Calculations on the V_Ti× defect in STO (SrTiO₃) (R3m, no. 160) (35-atom host supercell) with LDA yield a theoretical largest energy gap near the Fermi level of 2.332 eV and a theoretical energy gap between occupied and unoccupied states of 0.000 eV. As measured, undoped SrTiO3 (Pm-3m) has a band gap of 3.2 eV (298 K). Calculations on the (0001) surface of hcp Pd (P63/mmc) (9.1 Å film) with PBE yield a γ_surf of 1.2 J m-2. Experiment gives Pd (fcc, Fm-3m) a mean surface energy of 2.1 J/m².